{"compound": "Al", "space_group": "Fm-3m", "system": "interstitial He at the 1/2⟨110⟩ 60° dislocation, Burgers vector 1/2⟨110⟩, line along ⟨110⟩, glide plane (111), one defect per 8.5 Å of line", "method": "RPBE on PBEsol geometries", "remark": "the same calculation in r2SCAN missed its lab check", "dislocation binding energy Eb (Eb > 0 means attraction) [eV]": 1.19}
{"compound": "cubic Si", "space_group": "Fd-3m", "system": "vacant Si site at the perfect dislocation with a 60° angle between line and Burgers vector, Burgers vector 1/2⟨110⟩, line along ⟨110⟩, glide plane (111), core structure: glide set, with a 5/7 ring and its core atoms paired along the line, one defect per 15.4 Å of line", "method": "HSE06 on r²SCAN geometries", "remark": "the same calculation in r2SCAN missed its lab check", "dislocation binding energy of the defect with charge 0, positive if attractive [eV]": 3.64}